Compound; Space group; Case; Method; Average outward movement of the atoms coordinating the defect site [Å]; Maximum displacement of a host atom from its unrelaxed position [Å]
Ni5Pt2Fe; Cmmm; neutral nickel vacancy (VNi) (site 2 of 3), 32-atom supercell; r2SCAN meta-GGA; -0.019; 0.054
GaY4TeSe2; P2/m; neutral selenium vacancy (VSe) (site 2 of 2), 32-atom supercell; r2SCAN meta-GGA; 0.030; 0.045
HgCu2GeSe2Te2; Fmm2; neutral germanium vacancy (VGe), 32-atom supercell; r2SCAN meta-GGA; -0.128; 0.444
As2OS2; P1; neutral arsenic vacancy (VAs) (site 4 of 4), 30-atom supercell; r2SCAN+D3(BJ); -0.312; 0.836